Task: estimate the r²SCAN+D3(BJ) result for Pd3 S1 Se4 Te1 (#156).
Answer: ρ<sub>calc</sub> 7.340 g/cm3, average nearest-neighbor distance 2.527 Å, a 3.773 Å, lattice parameter c 14.58 Å and mean bond length between the Pd site and its 6 nearest neighbours 2.535 Å

Q: What does r²SCAN give for Ni1 Pt1 Ru1 Ta1 (#47)?
A: The ρ<sub>calc</sub> is 15.78 g/cm3, the average nearest-neighbor distance is 2.657 Å, the a is 3.723 Å, the b lattice parameter is 3.791 Å, the lattice parameter c is 3.995 Å and the mean bond length between the Ni site and its 12 nearest neighbours is 2.714 Å.

Q: What does r²SCAN give for Sb2 Sr1 Zr1 (#166)?
A: The ρ<sub>calc</sub> is 5.754 g/cm3, the average nearest-neighbor distance is 3.053 Å, the a is 4.307 Å, the lattice parameter c is 22.76 Å and the mean bond length between the Zr site and its 6 nearest neighbours is 2.970 Å.

Task: estimate the r²SCAN result for Cu1 Te8 Ti4 (#216).
Answer: ρ<sub>calc</sub> 5.986 g/cm3, average nearest-neighbor distance 2.667 Å, a 11.23 Å and mean bond length between the Ti site and its 6 nearest neighbours 2.792 Å